DFT results

4H-SiC (P6_3mc), As at the Si position complexed with N at an interstitial site (As_{Si}–N_{i}), lowest-energy configuration for each charge state
functional: HSE
remark: its two charges lie on unlike sites or axes; not checked against measurements
(+1/0) charge transition level above the VBM at -1.5% hydrostatic volume change: 1.547 eV
(+1/0) charge transition level above the VBM at +1.5% hydrostatic volume change: 1.599 eV
ε(+1/0) − E_VBM at -2% biaxial (001) strain: 1.605 eV
ε(+1/0) − E_VBM at +2% biaxial (001) strain: 1.333 eV
(+1/0) charge transition level above the VBM at -1% strain under uniaxial stress along [100], most favorable defect orientation: 1.517 eV
(+1/0) charge transition level above the VBM at +1% strain under uniaxial stress along [100], most favorable defect orientation: 1.498 eV

wurtzite AlN (P63mc), Ge on Al's site next to Ti on Al's site, in its lowest form at each charge
functional: HSE
remark: its two charges lie on unlike sites or axes; not checked against measurements
(+1/-1) charge transition level above the VBM at -1.5% hydrostatic volume change: 4.462 eV
(+1/-1) charge transition level above the VBM at +1.5% hydrostatic volume change: 4.341 eV
ε(+1/-1) − E_VBM at -2% biaxial (001) strain: 4.610 eV
ε(+1/-1) − E_VBM at +2% biaxial (001) strain: 4.175 eV
(+1/-1) charge transition level above the VBM at -1% strain under uniaxial stress along [100], most favorable defect orientation: 4.446 eV
(+1/-1) charge transition level above the VBM at +1% strain under uniaxial stress along [100], most favorable defect orientation: 4.363 eV